* Pb2ZrTiO6 (space group R3m), P on O's site, on the 9b site with 1 Zr + 1 Ti + 1 Pb neighbours at a mean 2.19 Å: HSE06 nearest-neighbour P–O distance, charge state +7 1.54 Å, displacement of P from the lattice site in charge state +7 1.08 Å
* monoclinic ZrO₂, defect pair of calcium replacing zirconium and an oxygen vacancy, charge +1, spin 1/2, on the O site with 3 Zr at a mean 2.09 Å, about C1 symmetry, nucleus: O with 3 Zr at 2.03 to 2.17 Å, 2.96 Å from the atom with the most spin: r²SCAN on HSE06 geometries (remark: this charge is never the stable one) ¹⁷O quadrupole coupling constant -0.91 MHz, Voronoi atomic spin population ρ 0.027 electrons
* bare GaAs(110), etch step *Ga + *AsH2 + HBr(g) → *Ga-Br + AsH3(g) (HBr turning AsH2 into AsH3; once the site has reacted with 2 HBr), 1.35 nm² cell: RPBE//r²SCAN+rVV10 (remark: not checked against measurements; the barrier may be largely the molecule's release from another site) activation energy E_a with respect to the adsorbed reactant state 0.32 eV, E(TS) − E(separated reactants) 0.25 eV, reverse activation energy relative to the adsorbed products 0.79 eV
* adsorbate-free (100) surface of Si₀.₅Ge₀.₅ with p(2×2)-ordered tilted dimers, Pt atom (in C8H13Pt; bonded to 3 C, and to Ge of the surface) of reacted Pt(MeCp)Me3 (split into C8H13Pt (on Ge and Si) and CH3 (on Si)), coverage 0.82 per nm²: PBEsol ΔSCF on r²SCAN+rVV10 geometries (remark: its lab check passed, but had no case like this; one random arrangement of the alloy; its calibration, in a metal, may not carry over; other products may be lower; less sure, as electrons probably drifted into a level that the hole pulls down; less sure for a transition metal in a compound) BE(Pt 4f7/2) relative to E_vac of the surface prior to adsorption (single-line experimental calibration) 77.42 eV
* amorphous In₂O₃ (a-In₂O₃), 12 non-hydroxyl O atoms (those within 4 Å of the defect) at interstitial H (charge -1; as a hydroxyl; nearest metals In at 2.3 Å, In at 2.6 Å, In at 2.7 Å, In at 2.9 Å and In at 3.0 Å): r²SCAN (remark: not checked against measurements; a learned potential made the glass; metals trap two of the electrons, and in HSE06 such forms are almost never as stable as charge +1; includes a lasting rearrangement of the glass; without the cell's charged background, about 0.2 eV higher per unit of positive charge) average defect-induced change in the initial-state O 1s binding energy of the same atoms -0.01 eV
* a-InGaO (In:Ga = 3:1), In atom (bonded to 5 O at 2.05 to 2.14 Å), defect-free, quenched sample 8: r²SCAN (remark: such values missed their lab check, which had only other elements; a learned potential made the glass) ¹¹⁵In quadrupole coupling C_Q (eQV_zz/h) -101 MHz, quadrupolar asymmetry 0.70
* the second intermediate in the aqueous cleavage of the Si-O bond of Si(OH)3-OSn(OH)3 (a cluster model of a silicate of Sn) by water, 3 further explicit waters, in pure water, associative path; at this point: adduct: B3LYP-D4/C-PCM Si–O_LG distance (LG: leaving group) 1.871 Å
* pristine AlN(112̄0), reaction Ga(C2H5)3(g) → Ga(C2H5)2* + C2H5* (dissociative adsorption; Ga(C2H5)2 goes to the N atom and C2H5 to the Al atom) at two bonded surface atoms (bare Al and bare N), 1.07 nm² cell: HSE06-D3(BJ)//r²SCAN+rVV10 (remark: r2SCAN+rVV10 missed its lab check on barriers; a lower path may exist) reaction barrier with respect to the adsorbed initial state 0.48 eV, ΔE‡ relative to separated reactants -2.53 eV, E_a,rev 0.05 eV
* gaseous YF3, name: yttrium trifluoride: binary-encounter-Bethe (BEB) theory on G0W0 levels//ωB97X-D3(BJ) (remark: not checked against measurements) maximum total electron ionization cross section σ_max 7.66 Å², E(σ_max) for electron-impact ionization 108 eV
* ZrC (space group Fm3̄m, no. 225), lithium hopping between interstitial positions: optB86b-vdW on r²SCAN geometries (remark: not checked against measurements) 3D migration barrier 1.45 eV, solution energy at the highest saddle point, relative to bulk Li 4.64 eV
* amorphous phase of In-Ga-Zn-O with 3:2:1 cation stoichiometry, O atom (bonded to 2 In and 2 Ga; 2.80 Å from the defect) at interstitial H (charge -1; as a hydroxyl; nearest metals Ga at 2.5 Å, Ga at 2.6 Å, Ga at 2.6 Å, In at 2.8 Å and In at 2.8 Å): HSE06 on r²SCAN geometries (remark: such values missed their lab check; a learned potential made the glass; it may ionize in a larger cell; metals trap two of the electrons, and in HSE06 such forms are almost never as stable as charge +1; includes a lasting rearrangement of the glass) electric quadrupole coupling constant C_Q of the O-17 nucleus -2.34 MHz
* monoclinic Ga₂O₃, defect pair of calcium replacing gallium and zirconium replacing gallium, charge +1, spin 1/2, on the Ga site with 6 O at a mean 2.00 Å and the Ga site with 6 O at a mean 2.00 Å, about C1 symmetry, nucleus: Zr with 6 O at 1.96 to 2.18 Å, part of the defect, 5.15 Å from the atom with the most spin: r²SCAN on HSE06 geometries (remark: the isotropic part lacks core polarization; in a test radical the isotropic part was over 25% off the all-electron value) axial hyperfine parameter b of ⁹¹Zr (defined by A∥ = a + 2b) -0.04 MHz
* ZrB₂ (space group P6/mmm, no. 191), platinum hopping between interstitial positions: PBEsol on r²SCAN geometries (remark: not checked against measurements; a lower path may be missing) in-plane migration barrier, (001) plane 4.30 eV, upper bound on the 3D migration barrier 4.34 eV, migration barrier for purely interstitial diffusion, without occupying a host lattice site 0.45 eV
* gas-phase reaction Mg(OMe)2 + NH3 → Mg(NH2)(OMe) + MeOH: PBE0-D3(BJ) (remark: not checked against measurements) reaction entropy ΔS_r (298 K, 1 bar) 25 J/(mol K)
* a-GaZnO (Ga:Zn = 1:5), O atom (bonded to 4 Zn; 3.42 Å from the defect) at an O vacancy holding one H (charge -1; as H on metal; the missing O was bonded to 1 Ga and 3 Zn; nearest metals Ga at 1.7 Å, Zn at 1.8 Å, Zn at 2.3 Å, Zn at 2.6 Å and Zn at 3.1 Å): LAK on r²SCAN geometries (remark: such values missed their lab check; a learned potential made the glass; it may ionize in a larger cell; metals trap two of the electrons, and in HSE06 such forms are almost never as stable as charge +1) electric quadrupole coupling constant C_Q of the O-17 nucleus -1.52 MHz
* a single Hf adatom on bare TiC(100): RPBE (remark: the same calculation in r2SCAN+rVV10 missed its lab check on metal adatoms) E_b of the adatom relative to the free atom (negative = bound) -4.052 eV
* bare monoclinic HfO2(-111), band of the antisymmetric C-H stretch of CH3 bonded to N (the 2nd highest in wavenumber of 3 such; 2 modes per cell) at the reacting site after the step SiMe2(NMe2)2 → SiMe2(NMe2)* + NMe2*, 1.3 nm² cell: rev-vdW-DF2 (remark: the product may have lower forms) average interatomic distance in the bonds that stretch 1.104 Å
* initially bare diamond(100), with symmetric dimers (2×1), after adsorbing 7.9 HCl per nm², removal of one surface atom as CCl2(g), 1.01 nm² cell: rev-vdW-DF2//r²SCAN+rVV10 (remark: not checked against measurements; an upper bound; r2SCAN+rVV10's magnetism here may be an artefact) removal energy at the easiest site found, with any ligands taken from the surface 9.51 eV
* SiH(CH₃)₃(ads) → Si(CH₃)₃(ads) + H(ads) on Ru(0001) at a CH₃ precoverage of 5.9 nm⁻², 1.02 nm² cell: harmonic transition-state theory on r²SCAN+rVV10//rev-vdW-DF2 (remark: the same calculation in rev-vdW-DF2 missed its lab check on clean surfaces' barriers; an adsorbed state may be short-lived; may be too fast, as any rise to the separated fragments isn't counted) log10 k_f(200 °C) in s⁻¹ 9.8, log10 k_f(300 °C) in s⁻¹ 10.0, log10 k_f(400 °C) in s⁻¹ 10.2
* a-InZnO (In:Zn = 1:3), O atom (bonded to 1 In and 3 Zn; 2.96 Å from the defect) at interstitial H (charge -1; as H on metal; nearest metals Zn at 1.6 Å, Zn at 1.9 Å, In at 2.2 Å, Zn at 3.0 Å and Zn at 3.1 Å): r²SCAN (remark: such values missed their lab check; a learned potential made the glass; usually not the lowest form at this charge) electric quadrupole coupling constant C_Q of the O-17 nucleus -4.00 MHz, quadrupolar asymmetry 0.52
* β-Si₃N₄ (space group P6₃/m, no. 176), silver replacing silicon, charge +1, spin 2, about Cs symmetry, nucleus: N with 2 Si at 1.71 Å and 1 Ag at 2.05 Å, 3.08 Å from the atom with the most spin: HSE06 (remark: the ground state is unsure) a_iso(¹⁴N) 6.79 MHz, axial part b of the ¹⁴N hyperfine interaction (A∥ = a_iso + 2b) 6.10 MHz, ¹⁴N quadrupole coupling constant e²qQ/h 3.41 MHz, η_EFG 0.71, Voronoi atomic spin population ρ 0.545 electrons, N_s↑ − N_s↓ in the atom's PAW sphere 0.017 electrons
* uncovered (111) face of nickel, band of the symmetric Ni-Mo stretch of Mo bonded to Cl, three Ni and two O (mixed with the motion of the slab's own bonds; one mode per cell) at the reacting site after the step MoO2Cl2 → MoO2Cl* + Cl*, 0.8 nm² cell: PBEsol (remark: the product may have lower forms) average interatomic distance in the bonds that stretch 2.361 Å
* H/Ge(111) at a coverage of one H on every top-layer Ge atom, etch step (*Ge)GeHF2 + HF(g) + H2O(g) → *GeH + GeHF3(g) + H2O(g) (HF breaking the last Ge-Ge back bond, with H2O as the proton's relay), 1.25 nm² cell: r²SCAN+rVV10 (remark: its k-points omit Γ, so the gap may be too wide) bottom of the slab's unoccupied states relative to vacuum at the end of the step, with any evolved gas removed -3.20 eV
* cleavage of the Sn–O bond by H₃PO₄ in water for the Sn(OH)-OSnOH cluster model of SnO, 3 further explicit waters, etchant at 1 mol/L, a path on which the metal first binds the new group: ωB97M-V/SMD//B3LYP-D4 (remark: this method missed its lab check; the change with temperature is unreliable; rough, as its top isn't a saddle; the metal has fewer neighbors than in many solids, so may react far more easily than its film; the metal may hold too few waters; ωB97M-V's barriers on metals are below measured ones; forms with a further bridge, which can be much lower, were left out) effective activation Gibbs energy at 80 °C (maximum rise above the lowest preceding minimum, reactants included) 30.5 kJ mol⁻¹, base-10 logarithm of the per-bond Eyring rate in s⁻¹ at 80 °C and an etchant concentration of 1 mol L⁻¹ 8.4, effective activation Gibbs energy at 160 °C (maximum rise above the lowest preceding minimum, reactants included) 33.5 kJ mol⁻¹, base-10 logarithm of the per-bond Eyring rate in s⁻¹ at 160 °C and an etchant concentration of 1 mol L⁻¹ 8.9